Calculated properties

compound & symmetry & theory & result & expt. \\
\hline
LuAl3C3 & P63/mmc & DFT-HSE06 & electronic part of the relative permittivity (ε_el) 9.02; optical refractive index 3.00; birefringence Δn 0.150; reflectivity below the band gap 0.251; high-frequency polarizability α_∞ 14.7 Å³ per formula unit & - \\
AsSe2 & C2/m & DFT-HSE06 & electronic part of the relative permittivity (ε_el) 12.5; optical refractive index 3.54; birefringence Δn 1.595; reflectivity below the band gap 0.313; high-frequency polarizability α_∞ 14.5 Å³ per formula unit & - \\
Ba2CrSbO6 & Fm-3m & DFT-HSE06 & electronic part of the relative permittivity (ε_el) 4.39; optical refractive index 2.09; birefringence Δn 0.000; reflectivity below the band gap 0.125; high-frequency polarizability α_∞ 16.6 Å³ per formula unit & - \\
2H-silver cobalt oxide & P63/mmc & r2SCAN+U & electronic part of the relative permittivity (ε_el) 8.47; ε_ion 2.22; optical refractive index 2.91; birefringence Δn 0.182; reflectivity below the band gap 0.239; high-frequency polarizability α_∞ 7.43 Å³ per formula unit & - \\
cesium permanganate & Pnma & DFT-HSE06 & electronic part of the relative permittivity (ε_el) 2.68; optical refractive index 1.64; birefringence Δn 0.016; reflectivity below the band gap 0.058; high-frequency polarizability α_∞ 9.85 Å³ per formula unit & - \\
NaC2O3N2H3 & P21/m & DFT-r2SCAN & electronic part of the relative permittivity (ε_el) 2.94; ε_ion 2.19; optical refractive index 1.71; birefringence Δn 0.657; reflectivity below the band gap 0.069; high-frequency polarizability α_∞ 10.3 Å³ per formula unit & - \\
Ba2MgB6O12 & R-3 & DFT-r2SCAN & electronic part of the relative permittivity (ε_el) 2.83; ε_ion 4.50; optical refractive index 1.68; birefringence Δn 0.111; reflectivity below the band gap 0.065; high-frequency polarizability α_∞ 21.7 Å³ per formula unit & - \\
strontium selenogallate & Cccm & r2SCAN and r2SCAN+rVV10 & electronic part of the relative permittivity (ε_el) 5.82; ε_ion 3.93; optical refractive index 2.41; birefringence Δn 0.312; reflectivity below the band gap 0.171; high-frequency polarizability α_∞ 27.3 Å³ per formula unit & - \\
cubic struvite analogue CsMgAsO4·6H2O & - & DFT-HSE06 & electronic part of the relative permittivity (ε_el) 2.24; optical refractive index 1.50; birefringence Δn 0.000; reflectivity below the band gap 0.040; high-frequency polarizability α_∞ 18.4 Å³ per formula unit & - \\
PtRhF6 & P-1 & r2SCAN and HSE06 & electronic part of the relative permittivity (ε_el) 3.86; ε_ion 1.73; optical refractive index 1.96; birefringence Δn 0.156; reflectivity below the band gap 0.106; high-frequency polarizability α_∞ 11.6 Å³ per formula unit & - \\
AgCuCdSiS4 & I-4 & DFT-r2SCAN & electronic part of the relative permittivity (ε_el) 6.46; ε_ion 3.01; optical refractive index 2.54; birefringence Δn 0.007; reflectivity below the band gap 0.189; high-frequency polarizability α_∞ 25.3 Å³ per formula unit & - \\
K3SmAs2S8 & C2/c & DFT-HSE06 & electronic part of the relative permittivity (ε_el) 3.89; optical refractive index 1.97; birefringence Δn 0.186; reflectivity below the band gap 0.107; high-frequency polarizability α_∞ 44.2 Å³ per formula unit & - \\
Ba4ZnTiTa2O12 & P4/mmm & DFT-HSE06 & electronic part of the relative permittivity (ε_el) 4.61; optical refractive index 2.15; birefringence Δn 0.000; reflectivity below the band gap 0.133; high-frequency polarizability α_∞ 35.0 Å³ per formula unit & - \\
Y3TaO7 & Cmcm & DFT-HSE06 & electronic part of the relative permittivity (ε_el) 4.00; optical refractive index 2.00; birefringence Δn 0.041; reflectivity below the band gap 0.111; high-frequency polarizability α_∞ 17.3 Å³ per formula unit & - \\
Sr6Y2Al4O15 & C2 & DFT-r2SCAN & electronic part of the relative permittivity (ε_el) 3.27; ε_ion 13.4; optical refractive index 1.81; birefringence Δn 0.019; reflectivity below the band gap 0.083; high-frequency polarizability α_∞ 39.9 Å³ per formula unit & - \\
trirutile lithium hexafluorotitanate & - & DFT-r2SCAN & electronic part of the relative permittivity (ε_el) 2.37; ε_ion 6.07; optical refractive index 1.54; birefringence Δn 0.022; reflectivity below the band gap 0.045; high-frequency polarizability α_∞ 7.12 Å³ per formula unit & - \\
garnet-type Ca3Ga2Ge3O12 & - & DFT-HSE06 & electronic part of the relative permittivity (ε_el) 3.35; optical refractive index 1.83; birefringence Δn 0.000; reflectivity below the band gap 0.086; high-frequency polarizability α_∞ 24.1 Å³ per formula unit & refractive index = 1.846 (at 589 nm) \\
barium tellurate & P21/c & DFT-r2SCAN & electronic part of the relative permittivity (ε_el) 3.19; ε_ion 6.84; optical refractive index 1.79; birefringence Δn 0.086; reflectivity below the band gap 0.080; high-frequency polarizability α_∞ 10.3 Å³ per formula unit & - \\
InCrVF6 & P312 & DFT-HSE06 & electronic part of the relative permittivity (ε_el) 2.62; optical refractive index 1.62; birefringence Δn 0.026; reflectivity below the band gap 0.056; high-frequency polarizability α_∞ 12.3 Å³ per formula unit & - \\
Ba2CaB2S6 & C2/m & DFT-HSE06 & electronic part of the relative permittivity (ε_el) 4.38; optical refractive index 2.09; birefringence Δn 0.273; reflectivity below the band gap 0.125; high-frequency polarizability α_∞ 33.6 Å³ per formula unit & - \\
Sm2O2(CN2) & P-3m1 & DFT-HSE06 & electronic part of the relative permittivity (ε_el) 3.73; optical refractive index 1.93; birefringence Δn 0.282; reflectivity below the band gap 0.101; high-frequency polarizability α_∞ 11.9 Å³ per formula unit & - \\
Mg2TeO5 & C2/c & DFT-HSE06 & electronic part of the relative permittivity (ε_el) 3.20; optical refractive index 1.79; birefringence Δn 0.068; reflectivity below the band gap 0.080; high-frequency polarizability α_∞ 8.96 Å³ per formula unit & - \\
breathing pyrochlore CuInCr4Se8 & - & DFT-HSE06 & electronic part of the relative permittivity (ε_el) 9.74; optical refractive index 3.12; birefringence Δn 0.000; reflectivity below the band gap 0.265; high-frequency polarizability α_∞ 53.5 Å³ per formula unit & - \\
cubic perovskite rubidium magnesium fluoride & - & DFT-r2SCAN & electronic part of the relative permittivity (ε_el) 2.14; ε_ion 3.63; optical refractive index 1.46; birefringence Δn 0.000; reflectivity below the band gap 0.036; high-frequency polarizability α_∞ 4.41 Å³ per formula unit & - \\